Simulation summary

scalar-relativistic LDA gives an isolated pair of neutral Fe and Ta atoms (lowest electronic state found, classical scattering by the repulsive part of the potential, by centre-of-mass energy) (remark: not checked against measurements) a momentum transfer cross-section σmt at a collision energy of 100 eV of 3.73 Å², a momentum transfer cross-section σmt at a collision energy of 300 eV of 2.53 Å², a momentum transfer cross-section σmt at a collision energy of 1000 eV of 1.51 Å² and a momentum transfer cross-section σmt at a collision energy of 3000 eV of 0.844 Å².